DFT results

| formula | symmetry | case | functional | result |
|---|---|---|---|---|
| tungsten aluminum silicide (W<sub>2</sub>Al<sub>4</sub>Si) | P2/m, monoclinic | (20-1) surface | DFT (r2SCAN) | electron work function 3.8 eV |
| calcium molybdenum oxide (Ca<sub>3</sub>MoO<sub>5</sub>) | Cc, monoclinic | - | DFT (r2SCAN) | E<sub>form</sub> -2.8 eV per atom |
| Ba4Be3Si20 | Pm-3n | (111) surface | DFT (r2SCAN) | surface energy γ 0.9 J/m² |
| ordered InTe<sub>0.5</sub>S<sub>2.5</sub> | P1, triclinic | - | r2SCAN+rVV10 | compression modulus 22 GPa |